Simulation summary

Mg₅In intermetallic (Amm2), (100) face, film thickness 6.5 Å; HSE03; DOS near EF (about ±0.2 eV): 0.480 states/eV per atom
yttrium platinum germanide YPt₄Ge, (001) surface slab, about 14 Å thick, orientation given in the ordered crystal's axes, with lanthanum in place of the outermost yttrium; HISS; DOS near EF (about ±0.2 eV): 0.259 states/eV per atom
AuCu₂Zn intermetallic (I4̄m2); r²SCAN; DOS near EF (about ±0.2 eV): 0.279 states/eV per atom; mean Fermi speed: 11.73 10⁵ m/s
Ti₂FePt intermetallic (P4/mmm), (110) face, film thickness 4.0 Å; HSE; DOS near EF (about ±0.2 eV): 0.527 states/eV per atom
Y3PdIn2Al3 (P-62m), (10-10) surface, 12.3 Å film; r²SCAN; DOS near EF (about ±0.2 eV): 0.572 states/eV per atom
Nb5Mo4 (P-3m1); HSE; DOS near EF (about ±0.2 eV): 0.564 states/eV per atom
lanthanum tin oxide La₂SnO, (001) surface slab, about 9 Å thick, orientation given in the ordered crystal's axes, with lutetium in place of the outermost lanthanum; MGGAC; DOS near EF (about ±0.2 eV): 0.224 states/eV per atom
hexagonal magnesium diboride (101̄1) surface, film thickness 8.5 Å; r²SCAN; DOS near EF (about ±0.2 eV): 0.234 states/eV per atom
hafnium niobium carbide Hf₂NbC₃ (P3̄m1), (101̄0) face, film thickness 11.1 Å; vdW-DF3-opt2; DOS near EF (about ±0.2 eV): 0.322 states/eV per atom
Ca5PdAu4, (110) film, about 8 Å thick; HSEsol; DOS near EF (about ±0.2 eV): 0.463 states/eV per atom
radium gold oxide Ra₂AuO₃ (Immm), (100) face, film thickness 7.7 Å; HSE; DOS near EF (about ±0.2 eV): 0.215 states/eV per atom
Ir6NiGa5 (Immm), (001) surface, 19.1 Å film; GGA-PBEsol; DOS near EF (about ±0.2 eV): 0.584 states/eV per atom; spin polarization around the Fermi energy: -16.29 %; largest on-site spin moment: 0.544 μ_B